Computed values

transition-state theory on r2SCAN+rVV10 run on (101)-oriented alpha-cristobalite SiO2 with a silanol number of 4.9 OH/nm2 (all single silanols), reaction OH* + tBuOH → OtBu* + H2O (surface group's replacement), simulation cell of area 1.63 nm² (remark: not checked against measurements) finished: log10 of the first-order rate constant in s⁻¹ for barrier crossing from the adsorbed state at 100 °C = -6.7, log10 of the first-order rate constant in s⁻¹ for barrier crossing from the adsorbed state at 200 °C = -2.7, log10 of the first-order rate constant in s⁻¹ for barrier crossing from the adsorbed state at 300 °C = 0.0, log10 of the first-order rate constant in s⁻¹ for barrier crossing from the adsorbed state at 400 °C = 1.9